Bi3 Ir1 O9 Sc2 in P-3; HSE06+D3; mean atomic volume: 14.7 Å³ per atom
As1 Ba3 Cl3 in Pm-3m; r²SCAN+rVV10; mean atomic volume: 37.8 Å³ per atom